Simulation summary

DFT-r2SCAN run on (100) TlPaO3 surface [Pm-3m] finished: surface energy σ = 0.78 J/m^2
r²SCAN+rVV10 run on (0001) Sc2S surface [R-3m] finished: surface energy σ = 1.45 J/m^2
band alignment (HSE06, as a correction to r²SCAN+rVV10) run on (100) α-SnSe surface [Pnma], against: water finished: HER driving force of conduction-band electrons at pH 7 from HSE06 = 0.38 eV, HSE06 driving force for water oxidation at pH 7 = -0.56 eV, min(HER margin, OER margin) at pH = 7 from HSE06 = -0.56 eV
DFT-r2SCAN run on In2SbSe [P4/mmm] finished: B_0 = 58 GPa
DFT-r2SCAN run on Ti3NbN4 [Pm-3m], dilute Cd impurity finished: cadmium heat of solution = 2.63 eV, Cd dissolution enthalpy under solute-saturated conditions = 2.63 eV, relaxation volume of the Cd solute = 4.6 Å3
DFT-r2SCAN run on (21-32) PrPt3Cu2 surface [P6/mmm] finished: WF = 4.25 eV
r²SCAN+rVV10 run on Ba2Ni3 [P-3m1] finished: average volume per atom = 27.2 Å³/atom
DFT-r2SCAN run on Fe3N [C222_1] finished: formation energy from the elements = -0.02 eV per atom